Computed values

compound, space group, system, theory, remark, E_vac − EF [eV]
Sc₃Zn₂Ga, P-3m1, "(11-20)-oriented surface, 9.3 Å thick film", BEEF-vdW, -, 4.00
YbCu₂Si₂, -, "thin (100)-oriented layer, ≈8 Å thick, Cu → Pt substitution at the outermost Cu sites", DFT-HSE06, -, 4.31
WIrCo₂, -, "thin (010)-oriented layer, thickness ≈ 9 Å, indexed as {10-10} in the underlying hexagonal cell, Rh substituted for the outermost Ir", DFT-HSE06, doubtful, 4.86
Ca₂LaAg₂Ge₂, R-3m, "(11-20)-oriented surface, 6.8 Å thick film", DFT-HSE06, -, 3.32
PtBi₂Se, R-3m, "(11-20)-oriented surface, 5.9 Å thick film", DFT-HSE06, -, 4.50
VOBr2, Immm, "sheet, 1 layer", DFT (LDA), doubtful, 5.85
HfZr₃Au₂, P4mm, "(110)-oriented surface, 9.2 Å thick film", DFT-PBEsol, -, 3.90
Y₅ZrSb₆, C2/m, "(010)-oriented surface, 12.8 Å thick film", r²SCAN+SOC, -, 3.55
Cr₂Ta₂C₃, C2/m, "(001)-oriented surface, 9.7 Å thick film", DFT-HSE06, doubtful, 4.20
RuNiCuAl₂, I4mm, "(110)-oriented surface, 6.3 Å thick film", DFT-r2SCAN, -, 4.77
Hf2CN, P4/nmm, "(100) surface, 4.8 Å film", DFT-HSE06, -, 3.35
MnFe7, Cmmm, "(100) surface, 5.6 Å film", HSE12s, doubtful, 3.27
Sr₆Pt₂Pd, P-31m, "(10-10)-oriented surface, 12.7 Å thick film", DFT-r2SCAN, -, 2.68
Hf₂ZrIn₃, Cmmm, "(010)-oriented surface, 19.7 Å thick film", DFT-r2SCAN, -, 3.95
LaAu₃Ge, Cm, "(010)-oriented surface, 13.0 Å thick film", DFT-r2SCAN, -, 4.12
Y₄ZnC₂Bi, P-6m2, "(11-20)-oriented surface, 5.4 Å thick film", DFT-HSE06, -, 3.15
PtPdTe3S, P3m1, "sheet, 1 layer", OFR2, doubtful, 4.23
Sr₂Ni₃, P-3m1, "(10-10)-oriented surface, 3.5 Å thick film", r²SCAN+rVV10, -, 3.14
BiSb₃S₃Te₃, -, "substitutional Ge on the Bi site in a sheet, 1 in every 4 substituted", DFT (LDA), -, 5.34
TiMoC, -, "(110) film, about 8 Å thick, with Hf for the outermost Ti", DFT-HSE06, doubtful, 3.11
TaV₂Mn₃, P4/mmm, "(101)-oriented surface, 8.3 Å thick film", SG4, -, 3.94
MoCr₄, I4/m, "(100)-oriented surface, 12.9 Å thick film", r²SCAN+rVV10, -, 4.48
FeCo4Ni, P3m1, "(11-20) surface, 6.1 Å film", HSE12, "doubtful: the run may have ended in a false, metastable or unconverged electronic or spin state", 3.86
ZrTi₂V₂N₅, I4/mmm, "(110)-oriented surface, 8.5 Å thick film", SG4, -, 2.78